Calculated properties

crystal  symmetry  case  theory  remark  result
CrCo3Te4  P-43m  -  DFT (r2SCAN)  doubtful  V/N 23.8 Å³/atom
ordered Cd$_{0.75}$Zn$_{0.25}$Se$_{0.5}$Te$_{0.5}$  R3m, No. 160  -  DFT-PBEsol  -  V/N 29.6 Å³/atom
Cd$_{5}$Se$_{3}$Te$_{3}$Zn  Pm, No. 6  -  r²SCAN-L  -  theoretical direct band gap 0.466 eV
Hg$_{4}$PbSe$_{4}$Te  Imm2, No. 44  -  PET-OMat-S+D3(BJ) (machine-learned potential)  -  ΔE$_{f}$ -0.14 eV/atom
BiNaSn  P6$_{3}$mc, No. 186  -  DFT-PBEsol  -  ΔE$_{f}$ -0.17 eV/atom
Br$_{6}$Tl$_{2}$W  Fm-3m, No. 225  -1% biaxial strain in the (111) plane  vdW-DF3-opt1  -  V/N 28.5 Å³/atom
In$_{2}$LaMgNi$_{2}$  P-3m1, No. 164  -  DFT (r2SCAN)  -  density of states within about 0.2 eV of the Fermi energy 0.737 states/eV per atom
Al$_{2}$Pd  Fm-3m, No. 225  -1.5% biaxial strain in the (110) plane  DFT (r2SCAN)  -  volumetric mass density 5.256 g cm⁻³; ⟨d$_{NN}$⟩ 2.533 Å; minimum first-shell distance around Pd 2.533 Å; longest Pd–X distance (X = first-shell neighbor) 2.556 Å; lattice strain Δd/d$_{0}$ of the (110) planes 1.596 %